Task: estimate the DFT-PBEsol result for CuPt-ordered InGaSb$_2$.
Answer: relative energy vs. the R-3m polymorph -99.19 meV per atom